Computed values

- monoclinic Li5ScO4 (space group P2/m): r2SCAN volume 8.8 A^3/atom
- orthorhombic Ca3Sn2O7 (space group Cmc21): r2SCAN volume 13.0 A^3/atom
- orthorhombic HfZr2N4 (space group Pnma): r²SCAN+rVV10 volume 12.2 A^3/atom
- cubic TiPtZn2 (space group Fm-3m): r2SCAN volume 14.4 A^3/atom